Simulation summary

* single Ni_N substitutional defect in the first atomic layer of TiN(100), Ni moves off-site on relaxation: rev-vdW-DF2 vertical offset of Ni above the highest atoms of the clean substrate 0.95 Å, off-centre displacement of the nickel atom 0.95 Å, closest nickel–titanium contact distance 2.48 Å, Bader net atomic charge Q(Ni) -0.94 e, Δr_max (host atoms) 0.13 Å
* single substitutional Ni impurity in the surface plane of Ti(0001): rev-vdW-DF2 (remark: magnetic, but relaxed without spin) vertical offset of Ni above the highest atoms of the clean substrate -0.30 Å, off-centre displacement of the nickel atom 0.56 Å, closest nickel–titanium contact distance 2.45 Å, Bader net atomic charge Q(Ni) -1.38 e, Δr_max (host atoms) 0.11 Å
* Ni-for-N substitution at one site 2.4 Å below the N-terminated epsilon-TaN(10-11) surface: rev-vdW-DF2 vertical offset of Ni above the highest atoms of the clean substrate -1.97 Å, off-centre displacement of the nickel atom 0.50 Å, closest nickel–nitrogen contact distance 2.14 Å, closest nickel–tantalum contact distance 2.24 Å, Bader net atomic charge Q(Ni) -0.82 e, Δr_max (host atoms) 0.53 Å